At the PBE0-D3(BJ)//ωB97X-D3(BJ) level, the gas-phase dissociative electron attachment e⁻ + Ta(allyl)Cl4 → Ta(allyl)Cl3⁻ + Cl (remark: not checked against measurements) shows a 0 K thermochemical limit for the reaction of 1.08 eV.
At the r²SCAN-D4//ωB97X-D3(BJ) level, the gas-phase ion-pair formation e⁻ + InMe2(NCO) → InMe(NCO)⁺ + CH3⁻ + e⁻ (remark: not checked against measurements) shows a 0 K thermochemical limit for the reaction of 9.57 eV.
At the B2GP-PLYP-D3(BJ)//ωB97X-D3(BJ) level, the gas-phase ion-pair formation e⁻ + YMe2 → YMe⁺ + CH3⁻ + e⁻ (remark: not checked against measurements) shows a 0 K thermochemical limit for the reaction of 8.45 eV.
At the PBE0-D3(BJ)//ωB97X-D3(BJ) level, the gas-phase dissociative ionization e⁻ + NEt3 → CH3CHN(CH2CH3)2⁺ + H + 2 e⁻ (parent molecule: triethylamine) shows a 0 K thermochemical limit for the reaction of 8.57 eV.
At the CCSD(T)//ωB97X-D3(BJ) level, dissociative ionization of gaseous GaH2(OH) into GaH(OH) + H⁺ + 2 e⁻ by electron impact (remark: not checked against measurements) shows a 0 K thermochemical limit for the reaction of 16.99 eV.
At the ωB97M-V//ωB97X-D3(BJ) level, the gas-phase ion-pair formation e⁻ + Ge(iPr)Cl3 → Ge(iPr)Cl2⁺ + Cl⁻ + e⁻ (remark: not checked against measurements) shows a 0 K thermochemical limit for the reaction of 7.86 eV.
At the PBE0-D3(BJ)//ωB97X-D3(BJ) level, dissociative electron attachment to gas-phase CF3CN yielding CF2CN⁻ + F (parent molecule: trifluoroacetonitrile) (remark: not checked against measurements) shows a 0 K thermochemical limit for the reaction of 3.06 eV.
At the CCSD(T)//ωB97X-D3(BJ) level, the gas-phase dissociative ionization e⁻ + GeMeI2 → GeMeI + I⁺ + 2 e⁻ (remark: not checked against measurements) shows a 0 K thermochemical limit for the reaction of 11.66 eV.
At the r²SCAN-D4//ωB97X-D3(BJ) level, the gas-phase dissociative electron attachment e⁻ + AlMeBr → AlBr + CH3⁻ (remark: not checked against measurements) shows a 0 K thermochemical limit for the reaction of 1.74 eV.
According to PBE0-D3(BJ)//ωB97X-D3(BJ), the gas-phase dissociative ionization e⁻ + InCl3(NMe3) → InCl2(NMe3) + Cl⁺ + 2 e⁻ (remark: not checked against measurements) has a 0 K thermochemical limit for the reaction of 16.98 eV.
At the B2GP-PLYP-D3(BJ)//ωB97X-D3(BJ) level, the formation of the GeHF2⁺/F⁻ ion pair in electron collisions with free GeHF3 molecules (remark: not checked against measurements) shows a 0 K thermochemical limit for the reaction of 11.07 eV.
According to B2GP-PLYP-D3(BJ)//ωB97X-D3(BJ), the gas-phase ion-pair formation e⁻ + Mo(NtBu)(NMe2)2 → Mo(NtBu)(NMe2)⁺ + NMe2⁻ + e⁻ (remark: not checked against measurements; a ground state's spin is unsure; spin-contaminated) has a 0 K thermochemical limit for the reaction of 9.21 eV.
At the B2GP-PLYP-D3(BJ)//ωB97X-D3(BJ) level, the gas-phase ion-pair formation e⁻ + GeMe3F → GeMe2F⁺ + CH3⁻ + e⁻ (remark: not checked against measurements) shows a 0 K thermochemical limit for the reaction of 10.48 eV.
According to r²SCAN-D4//ωB97X-D3(BJ), the gas-phase dissociative ionization e⁻ + GeEt2 → GeEt⁺ + C2H5 + 2 e⁻ (remark: not checked against measurements) has a 0 K thermochemical limit for the reaction of 9.22 eV.
According to ωB97M-V//ωB97X-D3(BJ), the gas-phase dissociative electron attachment e⁻ + MoO2Cl2(AsH3) → MoO2Cl2⁻ + AsH3 (remark: not checked against measurements) has a 0 K thermochemical limit for the reaction of -2.75 eV.
According to PBE0-D3(BJ)//ωB97X-D3(BJ), dissociative ionization of gaseous NbCl5 into NbCl4 + Cl⁺ + 2 e⁻ by electron impact (remark: not checked against measurements) has a 0 K thermochemical limit for the reaction of 15.86 eV.
According to CCSD(T)//ωB97X-D3(BJ), the formation of the SiH2F⁺/I⁻ ion pair in electron collisions with free SiH2FI molecules (remark: not checked against measurements) has a 0 K thermochemical limit for the reaction of 8.35 eV.
According to r²SCAN-D4//ωB97X-D3(BJ), the production of CF3⁻ plus Si(CF3)2 by dissociative attachment of a free electron to vapor-phase Si(CF3)3 (remark: not checked against measurements) has a 0 K thermochemical limit for the reaction of 0.95 eV.
According to r²SCAN-D4//ωB97X-D3(BJ), the gas-phase dissociative electron attachment e⁻ + Mo(NtBu)(NMe2) → Mo(NtBu) + NMe2⁻ (remark: not checked against measurements; a ground state's spin is unsure) has a 0 K thermochemical limit for the reaction of 3.41 eV.
According to CCSD(T)//ωB97X-D3(BJ), dissociative ionization of gaseous GeCl2(OH)2 by electron impact to give GeCl2(OH) + OH⁺ + 2 e⁻ (remark: not checked against measurements) has a 0 K thermochemical limit for the reaction of 17.31 eV.
According to PBE0-D3(BJ)//ωB97X-D3(BJ), the gas-phase dissociative ionization e⁻ + [NbCl5]2 → NbCl5⁺ + NbCl5 + 2 e⁻ (remark: not checked against measurements) has a 0 K thermochemical limit for the reaction of 10.61 eV.
At the ωB97M-V//ωB97X-D3(BJ) level, gas-phase S⁺ formation via e⁻ + AlS → Al + S⁺ + 2e⁻ (remark: not checked against measurements) shows a 0 K thermochemical limit for the reaction of 14.54 eV.
According to r²SCAN-D4//ωB97X-D3(BJ), dissociative ionization of gaseous Sc(NH2)2 by electron impact to give Sc(NH2) + NH2⁺ + 2 e⁻ (remark: not checked against measurements) has a 0 K thermochemical limit for the reaction of 14.99 eV.
According to ωB97M-V//ωB97X-D3(BJ), the appearance of Al⁺ from gas-phase AlBr under electron impact (co-products: Br + 2 e⁻) (remark: not checked against measurements) has a 0 K thermochemical limit for the reaction of 10.19 eV.